Simulation summary

(100)-oriented Si slab with a 2×1 reconstruction and every dimer atom singly terminated by Cl, one impact of a neutral 50 eV Ar atom, incident at 55° from the normal, on a line that passes 1.76 Å from Cl 1.9 Å above the top and 0.50 Å from Cl 1.9 Å above the top, slab at 0 K, depths below the host's highest atom, negative above it; r2SCAN molecular dynamics (remark: one trajectory, not a mean); ΔE_pot at 26.6 fs: 2.88 eV; ΔE_pot at 31.1 fs: 7.90 eV; ΔE_pot at 37.6 fs: 21.65 eV; ΔE_pot at 66.6 fs: 7.99 eV; ΔE_pot at 99.3 fs: 16.48 eV; ΔE_pot at 121.6 fs: 22.02 eV
pristine Cu(111) after an uptake of 1.5 F atoms nm⁻², recoil ejection of CuF from the surface, kick along the outward normal to the group CuF as a whole with ligands that it shared with its neighbours, which has 9 Cu-Cu and 2 F-Cu bonds to the surface and whose Cu lies 1.40 Å below the highest atom, 0.66 nm² cell at 0 K, one trajectory after a recoil of 5.423 eV; r2SCAN molecular dynamics (remark: may be off, as the trajectory didn't conserve energy well); ΔE_pot at 15.36 fs: 0.64 eV; ΔE_pot at 30.81 fs: 1.28 eV; ΔE_pot at 47.17 fs: 2.16 eV; ΔE_pot at 66.33 fs: 2.93 eV; ΔE_pot at 89.22 fs: 3.77 eV; ΔE_pot at 115.37 fs: 4.28 eV
non-crystalline SiO2 having 1.4 free OH groups per nm² of surface, one impact of a neutral 25 eV Ar atom, incident along the normal, aimed at a point 0.1 Å from the highest Si atom, on a line that passes 1.28 Å from O at the top and 1.96 Å from H 0.1 Å above the top, slab at 0 K, depths below the host's highest atom, negative above it; r2SCAN molecular dynamics (remark: one trajectory, not a mean; a learned potential made the glass); ΔE_pot at 1.2 fs: -0.02 eV; ΔE_pot at 7.1 fs: 0.13 eV; ΔE_pot at 13.1 fs: 1.38 eV; ΔE_pot at 19.4 fs: 5.61 eV; ΔE_pot at 28.3 fs: 11.99 eV; ΔE_pot at 49.3 fs: 11.33 eV
bare W(100) surface, one impact of a neutral 25 eV He atom, incident along the normal, on a line that passes 0.81 Å from W at the top and 1.67 Å from W 1.5 Å below the top, slab at 0 K, depths below the host's highest atom, negative above it; r2SCAN molecular dynamics (remark: one trajectory, not a mean); ΔE_pot at 0.4 fs: 0.02 eV; ΔE_pot at 2.2 fs: 0.08 eV; ΔE_pot at 4.1 fs: 0.23 eV; ΔE_pot at 6 fs: 1.15 eV; ΔE_pot at 8 fs: 10.13 eV; ΔE_pot at 10.5 fs: 6.20 eV
rearranged form of bare β-Si3N4(0001), recoil ejection of N from the surface, kick 50° from the outward normal at a random open azimuth to the N atom, which has 2 N-Si bonds to the surface and is outermost, 1.50 nm² cell at 0 K, one trajectory after a recoil of 10.76 eV; r2SCAN molecular dynamics; ΔE_pot at 6.85 fs: 1.80 eV; ΔE_pot at 15.08 fs: 5.26 eV; ΔE_pot at 28.74 fs: 6.93 eV; ΔE_pot at 53.35 fs: 8.25 eV
hydroxylated monoclinic HfO2(-111), with 2.3 terminal OH and 2.3 bridging OH per nm², then modified (OH replaced by Cl: 0.8 per nm²), recoil ejection of Cl from the surface, kick along the outward normal to the Cl atom, which has 3 Cl-Hf bonds to the surface and is outermost, 1.31 nm² cell at 0 K, one trajectory after a recoil of 6.254 eV; r2SCAN molecular dynamics (remark: the fragment may still share charge with the slab where its flight was stopped); ΔE_pot at 8.8 fs: 0.50 eV; ΔE_pot at 19.3 fs: 1.31 eV; ΔE_pot at 28.3 fs: 1.85 eV; ΔE_pot at 38.8 fs: 2.30 eV; ΔE_pot at 50.8 fs: 2.68 eV
pristine Ru(0001) after an uptake of 5.3 Cl atoms nm⁻², recoil ejection of Cl from the surface, kick along the outward normal to the Cl atom, which has 3 Cl-Ru bonds to the surface and is outermost, 0.76 nm² cell at 0 K, one trajectory after a recoil of 4.096 eV; r2SCAN molecular dynamics; ΔE_pot at 12.92 fs: 0.77 eV; ΔE_pot at 24.19 fs: 1.63 eV; ΔE_pot at 40.5 fs: 2.47 eV; ΔE_pot at 57.36 fs: 2.97 eV; ΔE_pot at 82.33 fs: 3.32 eV
graphite(0001) surface, one impact of a neutral 48 eV Ar atom, incident along the normal, on a line that passes 0.70 Å from C at the top and 0.72 Å from C at the top, slab at 0 K, depths below the host's highest atom, negative above it; r2SCAN molecular dynamics (remark: one trajectory, not a mean); ΔE_pot at 0.9 fs: -0.02 eV; ΔE_pot at 5.1 fs: 0.31 eV; ΔE_pot at 9.4 fs: 3.03 eV; ΔE_pot at 14.1 fs: 13.17 eV; ΔE_pot at 17.3 fs: 21.10 eV; ΔE_pot at 21.5 fs: 23.38 eV